First-principles data

DFT-r2SCAN predicts that LiMg4Sc(PO4)4 (P-1) has an incompressibility of 65 GPa. r2SCAN+rVV10 predicts that LaYbSe3 (Cmcm) has an incompressibility of 64 GPa. DFT-r2SCAN predicts that calcium metaborate-I has an incompressibility of 84 GPa. DFT-r2SCAN predicts that ZnRuO4 (P21/c) has an incompressibility of 149 GPa. r2SCAN+rVV10 predicts that Bi3SbTe6 (R3m) has an incompressibility of 30 GPa. r2SCAN+rVV10 predicts that Hf5Sn4 (P6_3/mcm) has an incompressibility of 122 GPa. r2SCAN+rVV10 gives SrIr4Bi12 (Im-3) an incompressibility of 87 GPa. r2SCAN+U gives TiTaSbO6 (P-1) an incompressibility of 121 GPa.